crystal, space group, case, method, remark, result
the reaction CH3O* → HCHO* + H* on Al/Ir-terminated IrAl(110), -, -, rev-vdW-DF2, not checked against measurements, ΔrE for separately adsorbed species 0.04 eV
"F adsorbed on clean diamond C(100)-2×1 with unbuckled dimers, 19.8 atoms/nm²", -, cell area 1.01 nm², r2SCAN+rVV10, "a rebuilt layer, which a real surface needn't reach; r2SCAN+rVV10's magnetism here may be an artefact; this coverage is unstable against its neighbours, or a lower structure was missed", "average Bader charge, before surface modification, on surface C atoms that receive 1 added F -0.04 e; ⟨q_Bader⟩ after modification, surface C coordinated by 1 added F 0.66 e; mean interatomic distance, prior to modification, along the C–C back bonds that stay intact, for surface C binding 1 added F 1.469 Å; mean C–C back-bond length after modification, intact back bonds of surface C bonded to 1 added F 1.568 Å"
*SiCl2 → *SiCl + *Cl on the Ni/Si-terminated NiSi(111) facet, -, -, optB88-vdW//rev-vdW-DF2, not checked against measurements, ΔrE for separately adsorbed species -0.74 eV
otherwise H-terminated Si(110), -, "reaction SiCl2(g) → SiCl2* (addition to dangling bonds; the Si atom bridges the two sites) at two bonded surface atoms (bare Si and bare Si), surface supercell of 1.25 nm²", HSE06-D3(BJ)//r2SCAN+rVV10 with a CCSD(T) cluster correction, not checked against measurements, reaction energy relative to the separated reactants -2.22 eV
gas-phase reaction Sn(OEt)4 + NH3 → Sn(NH2)(OEt)3 + EtOH, -, -, PBE0-D3(BJ), not checked against measurements; the saddle lies below the separated products; the barrier from the reactants' complex may be much higher, "Δ‡H (one step, 298 K, from separated reactants) -0.6 kJ/mol; ΔS‡ (298 K, 1 bar), one step, relative to separated reactants -163 J/(mol K)"
Na adatom on free-standing 1L 1H-MoTe2 with one top-face Te atom exchanged for O, -, "relaxed adsorption geometry, approach from above, periodic sheet of 63 atoms", HSE06+rVV10 on r2SCAN+rVV10 geometries, -, "HOMO level, with the atom-side vacuum level as zero -4.45 eV; lowest unoccupied level relative to vacuum on the atom side -3.48 eV"
interstitial oxygen in amorphous indium gallium zinc oxide (In:Ga:Zn = 1:1:4), -, "at a site where it rests at charge 0 as a peroxide ion, with O bonded to Zn at 2.09 Å, Zn at 2.48 Å, In at 2.58 Å, and O bonded to Zn at 2.07 Å, In at 2.20 Å, In at 2.23 Å, Fermi level at the conduction band minimum, against ½O2", HSE06 hybrid DFT, "a learned potential made the glass; not checked against measurements, and a related check on crystals missed; a single hole may be bound too weakly; one site in one model", defect formation energy E^f[X^q] for q = -1 0.37 eV
"the aqueous conversion of [TiOCl3(H2O)2]⁻ (distorted octahedral, singlet) to [TiOCl3]⁻ (tetrahedral, singlet)", -, balanced by liquid water, LC-ωPBE-D3(BJ)/SMD//B3LYP-D4 with no outer waters, not checked against measurements, change in standard Gibbs free energy at 25 °C 0.0 kJ/mol
CoSi, "P213, No. 198", "(301)-oriented surface, outer planes as cut: Co/Co/Co/Si at depths of 0.0/0.1/0.3/0.6 Å", RPBE//rev-vdW-DF2, not checked against measurements, specific surface energy (at mid-range chemical potentials) 2.38 J/m^2
rutile GeO2, "P42/mnm, No. 136", substitutional Ta impurity at the Ge site, HSE06 hybrid DFT, "spin-orbit coupling matters here, and is left out; less sure for a partly filled d or f shell; the host's gap may be too narrow; this method missed its lab check", (+1/0) CTL above the VBM 3.65 eV; (+1/0) CTL below the CBM 0.16 eV
hydroxyl-covered monoclinic HfO2(-111) with OH densities of 2.3 nm⁻² (terminal) and 2.3 nm⁻² (bridging), -, "adsorbed product of the step OH* + CF3COOH → O2CCF3* + H2O, θ = 0.76 nm⁻²", r2SCAN on r2SCAN+rVV10 geometries, the product may have lower forms, change in vacuum level on adsorption (after minus before) 0.26 eV
amorphous SiO2 with 4.1 OH per nm², -, "reaction [C2H3O2]* + Ru(cymene)(chd) → [C2H3O2]Ru(cymene)* + chd (Ru(cymene)(chd) = (1,3-cyclohexadiene)(p-cymene)ruthenium) at a full inhibitor layer of acetic acid (bound by AcOH + OH* → C2H3O2* + H2O; 3.4 per nm²), less one molecule per cell,, 1.45 nm² cell, gas at 10 Pa", transition-state theory on rev-vdW-DF2//r2SCAN+rVV10, "not checked against measurements; from a constrained structure, not a true saddle; one patch of a glass that a learned potential made; the slab has a lower form; the true top may be higher; with estimated vibrations", "log10 of net reaction events per site per second at 150 °C, disregarding competing reactions -29.5; log10 of net reaction events per site per second at 250 °C, disregarding competing reactions -24.4; log10 of net reaction events per site per second at 350 °C, disregarding competing reactions -20.9"
pre-reaction adduct for gas-phase formation of AlH(CH3)2 and Si(CH3)(NH2)3 from Al(CH3)3 and SiH(NH2)3, -, singlet; second reactant: a molecular model of a hydride on nitride; surface modeled: silicon nitride, ωB97X-D3(BJ), -, scissile Al–C bond distance 1.98 Å; MBO of the Al–C bond that breaks in the reaction 1.03; scissile Si–H bond distance 1.48 Å; MBO of the Si–H bond that breaks in the reaction 0.97; Al–H distance (bond formed in the reaction) 3.59 Å; MBO of the Al–H bond that forms in the reaction 0.00
bare tungsten(110), -, "reaction MoCl5 → MoCl4* + Cl* at a full inhibitor layer of acetic acid (bound by AcOH → C2H3O2* + ½ H2; 7.4 per nm²), less one molecule per cell,, supercell area of 1.48 nm²", rev-vdW-DF2//r2SCAN+rVV10, "not checked against measurements; the adsorbed precursor is ionized, so this holds only at about one per cell; the inhibitors move aside, over an unknown barrier", activation energy Ea referenced to the adsorbed state 1.38 eV
Al2O3 film on the GaN(0001) substrate, -, O atom (bonded to 3 Al at 1.76 to 1.87 Å; 1.9 Å from the defect's centre; 3.9 Å into the amorphous Al2O3 from the interface at the Ga face (0001) of GaN) at an O vacancy (charge 0; 2.7 Å into the amorphous Al2O3 from the interface at the Ga face (0001) of GaN) in a stack, HSE06 hybrid DFT, one small model of the interface; the glass has partly ordered, O IAO charge (ground state) -0.90 e
a-In–Ga–Zn–O with cation ratio In:Ga:Zn = 1:1:2, -, "O atom (neighbours Ga at 1.80 Å (which has 4 O), Zn at 1.87 Å (4 O), Zn at 1.96 Å (3 O); 2.47 Å from the defect) at an O vacancy holding one H (charge +1; as H on metal; the missing O was bonded to 1 In, 1 Ga and 2 Zn; nearest metals In at 2.0 Å, Zn at 2.3 Å, Zn at 2.4 Å, Ga at 2.7 Å and Zn at 3.5 Å)", r2SCAN ΔSCF, "not checked against measurements; a learned potential made the glass; includes a lasting rearrangement of the glass; without the cell's charged background, about 0.2 eV higher per unit of positive charge", O 1s core-level shift (CLS) from the mean O binding energy in the pristine film 0.27 eV
elementary step Al(C2H5)Cl* + * → Al(C2H5)* + Cl* on RuAl(100) with Al termination, -, -, RPBE//rev-vdW-DF2, -, energy barrier for the surface reaction from the adsorbed initial state 0.53 eV
pair of neutral F and Rb atoms in vacuum, -, "lowest electronic state found, classical scattering, repulsive part of the potential, vs. center-of-mass energy", scalar-relativistic Hartree-Fock, not checked against measurements, cross section for momentum transfer at an energy of 100 eV 2.80 Å²; cross section for momentum transfer at an energy of 300 eV 1.67 Å²; cross section for momentum transfer at an energy of 1000 eV 0.814 Å²; cross section for momentum transfer at an energy of 3000 eV 0.363 Å²
product complex of the vapor-phase ligand redistribution WF6 + AlH3 → WHF5 + AlH2F, -, multiplicity: singlet, PW6B95-D3(BJ)//ωB97X-D3(BJ), not checked against measurements, 298 K enthalpy referenced to the isolated reactants -183.0 kJ/mol
polar orthorhombic (Pca21) HfO2 with Ti on 6.25% of the cation sites, -, "(001) film at +1% biaxial strain, one quasi-random Hf30Ti2O64 cell, single domain, axis 1 the long one and 3 along the polarization as counted from fluorite", DFT-LDA, not checked against measurements, C44 91 GPa; C55 88 GPa; C66 131 GPa
"Pca2₁ HfO2 with 12.5% Pr on cation sites, compensated by vacancies on 3.12% of O sites", -, "cell and ions relaxed to zero stress, single Hf28Pr4O62 SQS cell", r2SCAN+rVV10, not checked against measurements; the polar phase is strongly distorted, mean electronic dielectric constant 4.65
N penetration into Ru(10-10), -, "starting at the energetically preferred surface site and ending at the preferred site in the first 2.15 Å below the surface, 1.4 N atoms/nm²", rev-vdW-DF2 + harmonic transition-state theory, -, base-10 logarithm of the rate constant in s⁻¹ at 200 °C -4.0; base-10 logarithm of the rate constant in s⁻¹ at 300 °C -1.0; base-10 logarithm of the rate constant in s⁻¹ at 400 °C 1.0
aqueous etch step in which HF and H3O⁺ together break the Si-O bond of the Sn-silicate cluster Si(OH)3-OSn(OH)3, -, associative route in 1 M pre-associated etchant with 3 extra explicit solvent waters, ωB97M-V/C-PCM//B3LYP-D4, "this method missed its lab check; the change with temperature is unreliable; the metal has fewer neighbors than in many solids, so may react far more easily than its film; the metal may hold too few waters; forms with a further bridge, which can be much lower, were left out", log10 of the Eyring rate constant per bond (s⁻¹) at 80 °C and 1 M preassociated etchant 4.7
Si dangling bond (three O back bonds) near the SiO2/Si(001) interface (model 2), -, "2.6 Å into the amorphous SiO2 from interface 1, total charge 0, reaction: Si-H + NH3 → Si-NH2 + H2", r2SCAN meta-GGA, one path at one site in one model; only H's modes are counted; not checked against measurements, "change in forward barrier height due to zero-point energy, for hydrogen -0.165 eV; zero-point energy correction to the forward activation energy, with deuterium -0.117 eV; ZPE correction to the reverse activation energy (H) 0.065 eV; zero-point vibrational energy correction to the reverse activation barrier, deuterium isotope 0.046 eV; ZPE correction to the reaction energy (H) -0.230 eV; zero-point vibrational energy (ZPVE) correction to the energy of reaction, deuterium case -0.163 eV"